Computed values

Crystal	Symmetry	Theory	c-axis hole mass mh,c [m_e]	Hole effective mass along the b axis [m_e]	Effective hole mass parallel to a [m_e]
Fe₂ScSi₂	Pbcm	DFT-r2SCAN	0.42	0.85	1.4